DFT results

With WC, we obtain for Ca1 In1 Li1 S3 (C2/m, No. 12) (remark: doubtful) a hole eff. mass (directional harmonic avg.) of 1.281 mₑ.